First-principles data

When a fluorine substitutional on oxygen in cubic SrTiO3 [Pm-3m] (site fraction 1/24) is calculated with DFT-PBEsol (remark: doubtful), the substitution energy E_sub is -0.46 eV.

When the (010) surface of Li2CuO2 [Immm] (7.4 Å film) is calculated with DFT-r2SCAN, the maximum atom-resolved spin moment is 0.609 μ_B.